First-principles data

Compound	Symmetry	Case	Functional	Remark	Result
gas-phase reaction Fe(hfac)2 → Fe(hfac) + hfac	-	hfac: hexafluoroacetylacetonato	r²SCAN-D4//PBE0-D3(BJ)	not checked against measurements; a ground state's spin is unsure	reaction enthalpy for bond cleavage at 298 K 513.9 kJ/mol
amorphous In-Zn oxide (In:Zn = 1:2)	-	In atom (bonded to 4 O; to 6 O without the defect; 2.64 Å from the defect) at an O vacancy holding two H (charge 0; as two H on metals; the missing O was bonded to 4 In; nearest metals In at 2.3 Å, In at 2.6 Å, In at 2.6 Å, In at 2.8 Å and Zn at 3.0 Å)	r2SCAN	such values missed their lab check, which had only other elements; a learned potential made the glass	nuclear quadrupole interaction constant C_Q(¹¹⁵In) 240 MHz; asymmetry parameter of the nuclear quadrupole interaction 0.51
methylated amorphous SiO2 (a model of SiOCH), with 2.8 Si-CH3 and 1.4 OH per nm²	-	reaction O-H* + Ru(C6H6)(chd) → O-Ru(C6H6)(chd·H)* (Ru(C6H6)(chd) = (benzene)(1,3-cyclohexadiene)ruthenium) at a full inhibitor layer of acetic acid (bound by AcOH + OH* → C2H3O2* + H2O; 0.7 per nm²), 1.45 nm² cell	HSE06-D3(BJ)//r²SCAN+rVV10	not checked against measurements; a spectator ligand has slipped on or left its metal; from a constrained structure, not a true saddle; one patch of a glass that a learned potential made; the slab may have a lower form	transition-state energy referenced to the reactants at infinite separation 1.53 eV; surface reaction barrier starting from the adsorbed state 2.23 eV; ETS(inhibited) − ETS(uninhibited), each at its best site 1.33 eV
aqueous-phase H₂O₂/NH₃ oxidation of the Si–Si bond in a SiH₂(SiH₃)-SiH₃ cluster representing silicon	-	3 additional explicit water molecules, 1 M preassociated etchant, stepwise oxidation	ωB97M-V/C-PCM//B3LYP-D4	this method missed its lab check	free energy of the pre-reaction complex with respect to the isolated reactants at 25 °C 37.3 kJ/mol; first transition-state free energy with respect to infinitely separated reactants (silicon–oxygen bond formation and hydrogen transfer, 25 °C) 68.1 kJ/mol; ΔG of the adduct intermediate with respect to the separate reactants at 25 °C 61.8 kJ/mol; TS2 free energy at 25 °C referenced to infinitely separated reactants (Si-O bond making, Si-Si and O-O bond breaking) 90.6 kJ/mol; relative Gibbs energy of the post-reaction complex (25 °C, separated reactants as zero) -459.5 kJ/mol
gaseous AsCl2	-	name: arsenic dichloride	ωB97X-D3(BJ)	-	As–Cl distance (center to ligand) 2.151 Å; Cl–As–Cl angle 100 °
non-crystalline In–Ga–Zn oxide with [In]:[Ga]:[Zn] = 2:1:2	-	O atom (bonded to 3 In and 1 Ga at 1.82 to 2.31 Å), pristine structure from quench run 3	r²SCAN with semicore states	such values missed their lab check; a learned potential made the glass	electric quadrupole coupling constant C_Q of the O-17 nucleus -2.34 MHz
aqueous conversion of [Ga(C2H8N2)(OH)(H2O)3]²⁺ (octahedral, singlet, ligand bound by 2 amine N) to [Ga(C2H9N2)(OH)2(H2O)2]²⁺ (trigonal bipyramidal, singlet, ligand bound by 1 amine N, protonated at amine N)	-	balanced by liquid water; ligand, in any protonation state: ethylenediamine	PBE0-D3(BJ)/SMD//B3LYP-D4 with no outer waters	not checked against measurements	standard free energy change ΔG° at 25 °C 7.2 kJ/mol
beta-gallium sesquioxide	C2/m	chromium substitutional on gallium, charge 0, spin 3/2, on the Ga site with 6 O at a mean 2.00 Å, about Cs symmetry, nucleus: Ga with 4 O at 1.83 to 1.87 Å, 3.41 Å from the atom with the most spin, mean of 2 alike	DD-PBE0 on HSE06 geometries	the isotropic part lacks core polarization	Fermi contact term for ⁶⁹Ga 6.19 MHz; anisotropic part (A∥ − a_iso)/2 of the ⁶⁹Ga hyperfine interaction 0.65 MHz